DFT results

PbSiAs2 (I-42d) by r2SCAN → mass density 6.345 g/cm³, average nearest-neighbor distance 2.524 angstrom, cell length a 6.926 angstrom, c-axis lattice parameter 8.405 angstrom, average distance from the Pb site to its 4 nearest neighbors 3.041 angstrom
calcium osmium bismuth oxide Ca2OsBiO6 (R-3) by r2SCAN → mass density 6.899 g/cm³, average nearest-neighbor distance 2.085 angstrom, cell length a 5.883 angstrom, c-axis lattice parameter 13.86 angstrom, average distance from the Ca site to its 9 nearest neighbors 2.709 angstrom
ScSb3Se6 (R-3m) by r²SCAN+rVV10 → mass density 5.521 g/cm³, average nearest-neighbor distance 2.778 angstrom, cell length a 3.988 angstrom, c-axis lattice parameter 115.8 angstrom
intermetallic CoNi2AuIn2 (P-4m2) by r2SCAN (remark: not the ground state) → mass density 10.53 g/cm³, average nearest-neighbor distance 2.597 angstrom, cell length a 3.774 angstrom, c-axis lattice parameter 6.675 angstrom, average distance from the Ni site to its 9 nearest neighbors 2.649 angstrom
SnWSSe3 (Cm) by r²SCAN+rVV10 → mass density 6.550 g/cm³, average nearest-neighbor distance 2.520 angstrom, cell length a 13.51 angstrom, b lattice parameter 3.561 angstrom, c-axis lattice parameter 6.767 angstrom, lattice angle β of the conventional cell 117.1 deg
intermetallic Zr4Ti4ZnAg3 (I4mm) by r2SCAN → mass density 6.915 g/cm³, average nearest-neighbor distance 2.839 angstrom, cell length a 4.931 angstrom, c-axis lattice parameter 18.67 angstrom, average distance from the Zn site to its 14 nearest neighbors 3.102 angstrom
zirconium magnesium nitride Zr2MgN (Cmcm) by r2SCAN → mass density 5.228 g/cm³, average nearest-neighbor distance 2.377 angstrom, cell length a 3.286 angstrom, b lattice parameter 18.55 angstrom, c-axis lattice parameter 4.600 angstrom, average distance from the Mg site to its 2 nearest neighbors 2.766 angstrom
iron aluminum silicide Fe9Al2Si (P-3m1) by r2SCAN → mass density 6.803 g/cm³, average nearest-neighbor distance 2.545 angstrom, cell length a 5.124 angstrom, c-axis lattice parameter 6.275 angstrom, average distance from the Si site to its 12 nearest neighbors 2.551 angstrom
intermetallic CaAuMg3 (I4mm) by r2SCAN → mass density 4.164 g/cm³, average nearest-neighbor distance 2.826 angstrom, cell length a 4.322 angstrom, c-axis lattice parameter 13.24 angstrom, mean radius of the first coordination shell around the magnesium site 2.997 angstrom
intermetallic FeAg2 (Pnma) by PBEsol → mass density 9.938 g/cm³, average nearest-neighbor distance 2.594 angstrom, cell length a 6.617 angstrom, b lattice parameter 2.807 angstrom, c-axis lattice parameter 9.771 angstrom, average distance from the Ag site to its 12 nearest neighbors 2.824 angstrom
intermetallic MoCo3 (I4/mmm) by PBEsol → mass density 10.11 g/cm³, average nearest-neighbor distance 2.511 angstrom, cell length a 3.554 angstrom, c-axis lattice parameter 7.097 angstrom, average distance from the Mo site to its 12 nearest neighbors 2.512 angstrom
silver aluminum gallium selenide Ag2AlGaSe4 (I-4) by r2SCAN → mass density 5.279 g/cm³, average nearest-neighbor distance 2.465 angstrom, cell length a 6.005 angstrom, c-axis lattice parameter 10.96 angstrom, average distance from the Se site to its 4 nearest neighbors 2.533 angstrom
intermetallic W8Co (I4/mmm) by r2SCAN → mass density 18.16 g/cm³, average nearest-neighbor distance 2.706 angstrom, cell length a 9.414 angstrom, c-axis lattice parameter 3.158 angstrom, average distance from the W site to its 14 nearest neighbors 2.906 angstrom
La3POS2 (C2/m) by r2SCAN → mass density 4.591 g/cm³, average nearest-neighbor distance 2.679 angstrom, cell length a 18.37 angstrom, b lattice parameter 4.145 angstrom, c-axis lattice parameter 10.43 angstrom, lattice angle β of the conventional cell 106.0 deg
NbCr3C4 (Pm-3m), -2% biaxial strain in the (001) plane by PBEsol → mass density 6.970 g/cm³, average nearest-neighbor distance 2.050 angstrom, smallest first-neighbour distance of chromium 2.050 angstrom, maximum first-shell bond length around chromium 2.105 angstrom, (001) out-of-plane strain 0.648 %
hafnium palladium silicide Hf2PdSi2 (C2/m) by r2SCAN → mass density 10.42 g/cm³, average nearest-neighbor distance 2.511 angstrom, cell length a 10.19 angstrom, b lattice parameter 3.912 angstrom, c-axis lattice parameter 9.430 angstrom, lattice angle β of the conventional cell 118.3 deg